DFT results

We ran PET-OMat-S (machine-learned potential) on ordered LiTa0.5Nb0.5O3 (space group R-3, #148) ((0001) in-plane biaxial strain of +1%) and found that its volume is 11.1 Å³ per atom.
When FeNiB2 (space group Pmc2_1, #26) ((001) in-plane biaxial strain of +2.25%) is calculated with PET-MAD-S 1.6 (machine-learned potential), the volume is 7.9 Å³ per atom.